## KThMg2P2N (space group P4/nmm)
r2SCAN+rVV10 results
mass density: 4.45 g/cc
energy relative to competing phases: 3 meV atom⁻¹
cohesive energy (E_coh): 4.45 eV/atom

## Al2Cr2WO12 (space group P-1)
DFT (r2SCAN) results
volume: 14.5 Å3/atom

## In8SeS5Cl6 (space group Cm)
r2SCAN+rVV10 results
shear modulus: 12 GPa
Young's modulus of elasticity: 30 GPa

## AsSe2 (space group P21/c)
hybrid DFT (HSE06) results
calculated bandgap: 1.74 eV

## Ag3SbTe4 (space group C2/m), (42-1) surface
r2SCAN+rVV10 results
workfunction: 4.92 eV

## Ba3AlHO4 (space group Pnma)
hybrid DFT (HSE06) results
calculated bandgap: 5.30 eV

## PaHfC2 (space group R-3m)
DFT (r2SCAN) results
formation enthalpy: -0.78 eV/atom

## YRh3 (space group R-3m), (11-20) surface
DFT (r2SCAN) results
γ_surf: 2.00 J/m²

## SrMgO2 (space group Pnma), (101) surface
DFT (r2SCAN) results
ionization potential: 4.04 eV

## AgAu2 (space group P-3m1)
DFT (r2SCAN) results
total magnetic moment per atom: 0.00 μ_B/atom

## CsAcTe2 (space group Fd-3m)
r2SCAN+rVV10 results
mass density: 5.63 g/cc
energy relative to competing phases: 28 meV atom⁻¹
cohesive energy (E_coh): 4.14 eV/atom

## Sr5LaAlHf3Ge2O18 (space group P3)
DFT (r2SCAN) results
total magnetic moment per atom: 0.00 μ_B/atom

## ScHf6N9 (space group P-31m)
hybrid DFT (HSE06) results
calculated bandgap: 2.38 eV

## Pb2InTe2I (space group Cmcm)
DFT (r2SCAN) results
K_0: 18 GPa

## MgAu2HfO4 (space group C2/c)
hybrid DFT (HSE06) results
calculated bandgap: 2.76 eV

## MgInAlSiO6 (space group R3)
DFT (r2SCAN) results
shear modulus: 125 GPa
Young's modulus of elasticity: 313 GPa